{"formula": "ZnCd4SSeTe3", "sg": "Cm", "case": "on the lattice of Mg4ZnSSeTe3", "xc": "r²SCAN", "mean distance to the nearest neighbour [Å]": 2.571, "mean distance from the Cd site to its 4 nearest neighbours [Å]": 2.716}
{"formula": "CdBeZn2S4", "sg": "R3m", "case": "on the lattice of MgBeZn2S4", "xc": "r²SCAN", "mean distance to the nearest neighbour [Å]": 2.244, "mean distance from the Cd site to its 4 nearest neighbours [Å]": 2.464}
{"formula": "AgSn3", "sg": "P4/mmm", "xc": "PBEsol", "mean distance to the nearest neighbour [Å]": 3.082, "mean distance from the Sn site to its 12 nearest neighbours [Å]": 3.281}
{"formula": "K2NaAgF6", "sg": "Fm-3m", "case": "on the lattice of K2NaCuF6", "xc": "r²SCAN", "mean distance to the nearest neighbour [Å]": 2.204, "mean distance from the Ag site to its 6 nearest neighbours [Å]": 2.026}
{"formula": "bct Si", "sg": "I4/mmm", "case": "+1.5% uniaxial strain along [001], other dimensions held", "xc": "r²SCAN", "mean distance to the nearest neighbour [Å]": 2.360, "shortest distance from Si to its first shell of neighbours [Å]": 2.360, "longest distance from Si to its first shell of neighbours [Å]": 2.384}
{"formula": "D03-ordered Fe3Al", "case": "+2% biaxial strain in the (001) plane, other dimensions held", "xc": "r²SCAN", "mean distance to the nearest neighbour [Å]": 2.540, "shortest distance from Fe to its first shell of neighbours [Å]": 2.540, "longest distance from Fe to its first shell of neighbours [Å]": 2.540}
{"formula": "LaNiO3", "sg": "Imma", "case": "+2.25% shear strain between [010] and [001]", "xc": "r²SCAN", "mean distance to the nearest neighbour [Å]": 2.025, "shortest distance from Ni to its first shell of neighbours [Å]": 1.912, "longest distance from Ni to its first shell of neighbours [Å]": 1.928}
{"formula": "AlGeP", "sg": "P3m1", "case": "on the lattice of AlSiP", "xc": "r²SCAN", "mean distance to the nearest neighbour [Å]": 2.350, "mean distance from the Ge site to its 4 nearest neighbours [Å]": 2.391}
{"formula": "Au2CuPd2Sn", "sg": "R3m", "case": "on the lattice of Au2CuIn2Sn", "xc": "PBEsol", "remark": "doubtful: a control may not isolate what it is meant to, or may not be quite as described", "mean distance to the nearest neighbour [Å]": 2.686, "mean distance from the Pd site to its first shell of neighbours [Å]": 2.801}
{"formula": "ZrAuPb", "sg": "P-6m2", "case": "on the lattice of ZrAuGa", "xc": "r²SCAN", "mean distance to the nearest neighbour [Å]": 2.670, "mean distance from the Pb site to its 3 nearest neighbours [Å]": 2.557}
{"formula": "KLaTi2O6", "sg": "C2/m", "case": "+2% uniaxial strain along [010], other dimensions held", "xc": "r²SCAN", "mean distance to the nearest neighbour [Å]": 1.990, "shortest distance from Ti to its first shell of neighbours [Å]": 1.740, "longest distance from Ti to its first shell of neighbours [Å]": 1.981}
{"formula": "Sr2SnPbSi", "sg": "Pm", "case": "on the lattice of Sr2SnSiGe", "xc": "r²SCAN", "mean distance to the nearest neighbour [Å]": 2.868, "mean distance from the Pb site to its 2 nearest neighbours [Å]": 2.601}
{"formula": "HfZr4S3Se7", "sg": "P3m1", "case": "+3% uniaxial strain along [11-20], other dimensions held", "xc": "r2SCAN+D3(BJ)", "mean distance to the nearest neighbour [Å]": 2.632, "shortest distance from Hf to its first shell of neighbours [Å]": 2.663, "longest distance from Hf to its first shell of neighbours [Å]": 2.688}
{"formula": "chalcopyrite AgGaSe2", "sg": "I-42d", "case": "+2.4% uniaxial strain along [110], other dimensions held", "xc": "HSE06", "mean distance to the nearest neighbour [Å]": 2.498, "shortest distance from Se to its first shell of neighbours [Å]": 2.437, "longest distance from Se to its first shell of neighbours [Å]": 2.709}
{"formula": "W3IrPt2", "sg": "P4/mmm", "case": "on the lattice of Nb3IrPt2", "xc": "r²SCAN", "mean distance to the nearest neighbour [Å]": 2.805, "mean distance from the W site to its 12 nearest neighbours [Å]": 2.833}
{"formula": "PdAl", "sg": "Pm-3m", "case": "on the lattice of PdCu", "xc": "r²SCAN", "mean distance to the nearest neighbour [Å]": 2.581, "mean distance from the Al site to its 8 nearest neighbours [Å]": 2.581}
{"formula": "Ga2PSb", "sg": "R3m", "case": "+2.4% biaxial strain in the (0001) plane, other dimensions held", "xc": "r²SCAN", "mean distance to the nearest neighbour [Å]": 2.482, "shortest distance from Sb to its first shell of neighbours [Å]": 2.610, "longest distance from Sb to its first shell of neighbours [Å]": 2.677}
{"formula": "BiTlF6", "sg": "R-3", "case": "+2.4% biaxial strain in the (10-10) plane, other dimensions held", "xc": "PBEsol", "mean distance to the nearest neighbour [Å]": 2.186, "shortest distance from Tl to its first shell of neighbours [Å]": 2.171, "longest distance from Tl to its first shell of neighbours [Å]": 2.183}
{"formula": "NbVPd2", "sg": "P4/mmm", "case": "on the lattice of TaNbPd2", "xc": "r²SCAN", "mean distance to the nearest neighbour [Å]": 2.799, "mean distance from the V site to its 12 nearest neighbours [Å]": 2.834}
{"formula": "Sn3GeS4", "sg": "Pm", "case": "on the lattice of Sn3GeSe4", "xc": "r2SCAN+rVV10", "mean distance to the nearest neighbour [Å]": 2.558, "mean distance from the S site to its 3 nearest neighbours [Å]": 2.613}
{"formula": "PtCu2", "sg": "P-62m", "case": "on the lattice of NiCu2", "xc": "r²SCAN", "mean distance to the nearest neighbour [Å]": 2.413, "mean distance from the Pt site to its 11 nearest neighbours [Å]": 2.467}
{"formula": "CuIn2", "sg": "I4/mcm", "case": "on the lattice of AuIn2", "xc": "r²SCAN", "mean distance to the nearest neighbour [Å]": 2.899, "mean distance from the Cu site to its 10 nearest neighbours [Å]": 2.900}
{"formula": "PtAsO2F6", "sg": "Cmmm", "xc": "r2SCAN+D3(BJ)", "remark": "doubtful: two programs disagree under rVV10", "mean distance to the nearest neighbour [Å]": 1.809, "mean distance from the As site to its 2 nearest neighbours [Å]": 1.589}
{"formula": "CaMg2Pt3", "sg": "P4/mmm", "case": "on the lattice of CaMg2Au3", "xc": "r²SCAN", "mean distance to the nearest neighbour [Å]": 2.871, "mean distance from the Pt site to its first shell of neighbours [Å]": 3.084}